| Compound | Space group | Case | Method | Remark | Result |
|---|---|---|---|---|---|
| the reaction SiBrI* → SiBr* + I* on Si-terminated tetragonal WSi2(112) | - | - | rev-vdW-DF2 | this method missed its lab check; the saddle is mainly another motion than the bond's breaking | activation barrier from the adsorbed reactant 0.05 eV |
| Ni(EtCp)2 adsorbed on Al/Ni-terminated NiAl(110) | - | - | optB88-vdW//rev-vdW-DF2 | the same calculation in rev-vdW-DF2 missed its lab check on binding energies | harmonic free energy of adsorption at 10 Pa (200 °C) 0.35 eV; harmonic free energy of adsorption at 10 Pa (300 °C) 0.65 eV; harmonic free energy of adsorption at 10 Pa (400 °C) 0.95 eV |
| a-Si3N4 with 4.3 NH2/nm² and 4.3 NH/nm² | - | reaction [C5H7O2]* + HfCp(NMe2)3 → NMe2* + [C5H7O2]Hf(C5H5)(NMe2)2 (HfCp(NMe2)3 = (cyclopentadienyl)tris(dimethylamido)hafnium) at a full inhibitor layer of acetylacetone (enol) (bound by Hacac + NH2* → C5H7O2* + NH3; 3.4 per nm²), lateral cell area 1.16 nm², under 10 Pa of gas | transition-state theory on HSE06-D3(BJ)//r²SCAN+rVV10 | not checked against measurements; a structure isn't fully relaxed; from a constrained structure, not a true saddle; its edge-sharing tetrahedra may be unusually reactive; one patch of a glass that a learned potential made; other bonds change too; the slab has a lower form; with estimated vibrations | Arrhenius activation energy of the reaction from the adsorbed state (250 °C) 5.49 eV; log10 of the rate constant of the reaction from the adsorbed state in s⁻¹ (250 °C) -39.8; log10 of the reaction probability per collision (250 °C) -55.3 |
| gas-phase reaction SnMe(OH)3 → SnMe(OH)2 + OH | - | - | CCSD(T)//PBE0-D3(BJ) | not checked against measurements | bond dissociation enthalpy at 298 K 390.9 kJ/mol |
| gaseous Mo(NtBu)(NMe2)2 | - | name: (tert-butylimido)bis(dimethylamido)molybdenum | ωB97X-D3(BJ) | a ground state's spin is unsure | shortest Mo-N distance (center to ligand) 1.691 Å; longest Mo-N distance (center to ligand) 1.936 Å; smallest N-Mo-N angle 112 degrees; largest N-Mo-N angle 136 degrees |
| dissociation of Ta(NH2)Br2* into Ta(NH)Br2* and H* on N-terminated ε-TaN(10-11) | - | - | rev-vdW-DF2 | this method puts whole depositions too far uphill | reaction energy (each species adsorbed separately) -1.45 eV |
| clean (10-10) surface of AlN | - | surface Al atom (bonded to 3 N, and to Cl of the adsorbate; 0.1 Å above the adsorbate-free surface's top heavy atom) beside reacted BCl3 (split into BCl2 (on Al and N) and Cl (on Al)), adsorbed at a surface density of 1.08 × 10¹⁴ per cm² | r²SCAN ΔSCF on r²SCAN+rVV10 geometries | its lab check passed, but had no case like this; its calibration, in a metal, may not carry over; other products may be lower | core-level Al 2p3/2 binding energy (from the vacuum level of the adsorbate-free surface, calibrated to one measured line) 77.70 eV |
| the reaction Hacac* → acac* + H* on Rh(111) | - | Hacac: acetylacetone (enol), acac: acetylacetonate | RPBE//rev-vdW-DF2 | the reactant is unbound in this method, so this means little | activation barrier from the adsorbed reactant 0.84 eV |
| amorphous InGaZnO4 quenched at 3 K/ps | - | Ga atom (neighbours O at 1.84, 1.87 and 1.89 Å; H at 1.52 Å; nearest metal Zn at 2.97 Å; 1.52 Å from the defect) at an O vacancy holding one H (charge -1; as H on metal; the missing O was bonded to 1 In, 1 Ga and 2 Zn; nearest metals Ga at 1.2 Å, Ga at 1.7 Å, Ga at 2.8 Å, Zn at 3.0 Å and In at 3.3 Å) | r²SCAN | not checked against measurements; a learned potential made the glass; it may ionize in a larger cell; metals trap two of the electrons, and in HSE06 such forms are almost never as stable as charge +1; without the cell's charged background, about 0.2 eV higher per unit of positive charge; with the core hole its sign may differ | initial-state Ga 1s binding-energy shift (relative to its element's mean in the defect-free film) 0.22 eV; initial-state Ga 1s binding-energy shift (relative to the same atom without the defect) 0.05 eV |
| PH3-loss channel in gas-phase electron ionization of GaH3(PH3) yielding 2 electrons and GaH3⁺ as loosely associated fragments | - | - | CCSD(T)//ωB97X-D3(BJ) | not checked against measurements | thermochemical threshold energy at 0 K 10.75 eV |
| the second intermediate in the aqueous cleavage of the B-N bond of B(OH)2-NHBH2 (a cluster model of boron nitride) by water (helped by H3PO4) | - | 3 further explicit waters, etchant at 1 mol/L, associative path; at this point: adduct | ωB97M-V/SMD//B3LYP-D4 | - | B-N Wiberg bond order (bond to the leaving group) 0.47; intrinsic atomic orbital charge on the central B 0.90 e; intrinsic atomic orbital charge on the leaving N -0.76 e |
| SiMeCl3 adsorbed on a free monolayer of MoS2 | - | coverage 0.72 per nm², intact | r²SCAN+rVV10 | - | deformation energy of the surface 0.00 eV; deformation energy of the adsorbate 0.00 eV; interaction energy of the deformed adsorbate and surface -0.37 eV; nonlocal dispersion term of the adsorption energy -0.29 eV |
| dissociation of adsorbed CHCHCHCHCHO into adsorbed CHCHCCHCHO and H on Ru(0001) | - | - | harmonic transition-state theory on RPBE//rev-vdW-DF2 | - | log10 of the forward rate constant in s⁻¹ (200 °C) 10.8; log10 of the forward rate constant in s⁻¹ (300 °C) 11.2; log10 of the forward rate constant in s⁻¹ (400 °C) 11.5; log10 of the backward rate constant in s⁻¹ (300 °C, per site at unit coverages) 7.8 |
| a-SiO2 with 4.1 OH/nm² | - | etch step (*O)3Si(OH) + HCl(g) → (*O)2SiCl(OH) + *OH (HCl breaking the Si-O back bond), one Si at the site coordinated before the step to O at 1.59, 1.61, 1.64 and 1.65 Å, 1.45 nm² simulation cell | RPBE//r²SCAN+rVV10 | not checked against measurements; one patch of a glass that a learned potential made; one site of one small amorphous model; the surface is metastable, as it has a lower form | adsorption energy before reaction (negative if bound) -0.17 eV; reaction energy (from the separated reactants to the product) 1.02 eV; reaction energy (from the separated reactants to the product, at the best site found) -0.72 eV |
| gaseous trimethylbismuth (BiMe3) | - | C atom (bonded to 3 H and Bi; one of 3 alike), free gas-phase molecule | r²SCAN+rVV10 | - | bond length C-H 1.09 Å; bond length C-Bi 2.26 Å |
| amorphous indium gallium zinc oxide (In:Ga:Zn = 2:1:1 in atomic ratio) with interstitial hydrogen | - | sample average | r²SCAN + transition-state theory | a learned potential made the glass; the activation energy is too high, to judge by measurements | activation energy of the defect's diffusivity (charge +1, 100 to 400 °C) 1.24 eV |
| additional rhodium atom in the amorphous HfO2 matrix | - | charge: 0, configurational average over supercells | r²SCAN | a learned potential made the glass | Bader charge of Rh (at the start of migration) 0.17 e; net spin moment (at the start of migration) 1 μB; distance from Rh to its nearest atom (at the start of migration) 2.15 Å; strain energy of the glass (at the start of migration) 0.63 eV |
| interstitial H near the interface of monoclinic HfO2(001) on amorphous SiO2 | - | 0.5 Å into the amorphous SiO2 from interface 2, bonded to 1 O at charge +1, bonded to 2 Hf at charge -1, Fermi level at the VBM of monoclinic HfO2, against H2 molecules | HISS | one site in one model; not checked against measurements | formation energy (charge +1) -4.51 eV; formation energy (charge -1) 5.13 eV |
| gas-phase dissociation SeMe(SMe) → SeMe + SMe | - | - | r²SCAN-D4//ωB97X-D3(BJ) | not checked against measurements | bond dissociation energy at 0 K 2.34 eV |
| the Al vacancy on Ca-terminated C15 Al2Ca(311) | - | ideal cut, lowest-energy termination | r²SCAN | this method missed its lab check on pure metals' adatoms; a lower path may exist; this ideal face wouldn't be stable in equilibrium | migration barrier (across [0-11]) 1.75 eV; activation energy of diffusion, formation plus migration (across [0-11], stoichiometric crystal at 300 °C) 2.01 eV |
| Langmuir–Hinshelwood step cyclo[CCCH2CH2CCHCH2CH](a) + O(a) → cyclo[CCCH2CHCCHCH2CH](a) + OH(a) over Ir(111) | - | - | rev-vdW-DF2 | this method missed its lab check; the barrier may be too low, as DFT didn't follow the whole path | activation barrier from the separately adsorbed reactants 1.50 eV |
| amorphous In-Ga-Zn-O (In:Ga:Zn = 5:1:6) | - | O atom (bonded to 2 In and 2 Zn; 3.64 Å from the defect) (the higher in coupling of 2 such) at an O vacancy holding one H (charge -1; as H on metal; the missing O was bonded to 1 In, 1 Ga and 1 Zn; nearest metals In at 1.7 Å, In at 2.0 Å, In at 2.3 Å, Zn at 2.3 Å and Zn at 3.7 Å) | LAK on r²SCAN geometries | such values missed their lab check; a learned potential made the glass; the structure isn't a minimum in HSE06; metals trap two of the electrons, and in HSE06 such forms are almost never as stable as charge +1 | quadrupole coupling C_Q of ¹⁷O -3.07 MHz |
| dissociation of gaseous Zr(OH) into Zr and OH | - | - | CCSD(T)//ωB97X-D3(BJ) | not checked against measurements; an atom's spin-orbit lowering may be too small | bond dissociation energy at 0 K 5.30 eV |
| indium zinc oxide (amorphous, 1 In per 1 Zn) | - | O atom (bonded to 4 In at 2.12 to 2.57 Å), quenched structure 2, no defects | r²SCAN with semicore states | such values missed their lab check; a learned potential made the glass | quadrupole coupling C_Q of ¹⁷O 2.71 MHz |
| HfZrO4 | Pc | F on O's site next to Ga on Hf's site, polar orthorhombic phase, Hf and Zr in alternate (001) planes, charge 0, on the O site with 2 Hf at 2.04 to 2.13 Å and 1 Zr at 2.17 Å, atom: F with 1 Hf at 2.07 Å, 1 Zr at 2.21 Å, 1 Ga at 2.42 Å and 3 O at 2.47 to 2.66 Å, part of the defect | PBEsol ΔSCF on r²SCAN geometries | such values missed their lab check, which had only other elements | core-level F 1s binding-energy shift (relative to F on O's site at charge +1) -0.59 eV |
| reaction of the F⁻ anion with Al(OH)2(H2O)–NHAl(OH)2(H2O) (model compound for AlN) that cleaves the Al–N linkage in water | - | 3 added explicit waters, c(etchant) = 1 mol/L, via initial addition of the new group to the metal | ωB97M-V/C-PCM//B3LYP-D4 | this method missed its lab check; the change with temperature is unreliable; the metal has fewer neighbors than in many solids, so may react far more easily than its film; the metal may hold too few waters; ωB97M-V's barriers on metals are below measured ones; forms with a further bridge, which can be much lower, were left out | log10 of the Eyring rate per bond in s⁻¹ (80 °C, 1 mol/L of etchant) 6.6 |
| gas-phase dissociative electron attachment e⁻ + Et2S2 → CH3CHSSCH2CH3⁻ + H | - | parent molecule: diethyl disulfide | ωB97M-V//ωB97X-D3(BJ) | not checked against measurements | thermochemical threshold energy at 0 K 2.49 eV |
| P substituting for Ni at the (101) twin boundary in MnP-type NiSi | - | one solute atom per 1.01 nm² | RPBE | not checked against measurements; the solute relaxes over 1 Å off that site | segregation energy from a substitutional site in bulk NiSi (negative if bound) (most stable site) -1.64 eV |
| Au(111) (clean surface) | - | ordered monolayer of the phosphonic acid C8H19O3P (R-PO(OH)2 → RPO3* + H2, R = octyl), 4.58 × 10¹⁴ molecules/cm², 1 per cell | rev-vdW-DF2 | this kind of calculation missed its lab check; without the herringbone reconstruction | monolayer thickness (from the uncoated surface's top atom to the molecules', not counting H) 11.1 Å |
| rutile germanium(IV) oxide | P42/mnm, #136 | Si on the Ge site, neutral defects at 1e20 cm⁻³ | PBEsol (partly with r²SCAN force constants) + T-matrix and Boltzmann transport | the same calculation in r2SCAN missed its lab check | lattice thermal conductivity at 300 K (perpendicular to c) 34.8 W/(m K); lattice thermal conductivity at 300 K (along c) 54.9 W/(m K) |
| wurtzite GaN with Lu on 16.7% of the cation sites | - | (0001) film at -2% biaxial strain, one quasi-random Ga40Lu8N48 cell, uniform polarization reversal through the layered hexagonal structure | PBEsol | the same calculation in r2SCAN+rVV10 missed its lab check; real films switch at far lower fields | intrinsic coercive field from the path's steepest slope (forward) 44.2 MV/cm; intrinsic coercive field from the path's steepest slope (backward) 42.8 MV/cm |
| atomic Cl adsorbed on Si-terminated C54-TiSi2(111) | - | - | detailed balance with unit sticking on r²SCAN+rVV10//rev-vdW-DF2 | the same calculation in rev-vdW-DF2 missed its lab check on binding energies | log10 of the desorption rate constant in s⁻¹ (200 °C) -20.8; log10 of the desorption rate constant in s⁻¹ (300 °C) -14.7; log10 of the desorption rate constant in s⁻¹ (400 °C) -10.4 |